When the point defect Fe_{Si} in Si-I (charge 0, spin 2, about Cs symmetry, nucleus: Si with 4 Si at 2.33 to 2.36 Å, 3.9 Å from the atom with the most spin, mean of 2 alike) is calculated with DD-PBE0 on HSE06 geometries, the spin density integrated over the atom's Voronoi cell is 0.030 electrons.